{"formula": "gas-phase reaction Mo(NtBu)2(NMe2)2 + NH3 → Mo(NtBu)2(NH2)(NMe2) + HNMe2", "xc": "PBE0-D3(BJ)", "remark": "not checked against measurements", "reaction enthalpy change, ΔH_rxn (298 K) [kJ mol⁻¹]": 15.9, "reaction entropy change at 298 K, 1 bar [J/(mol K)]": 30}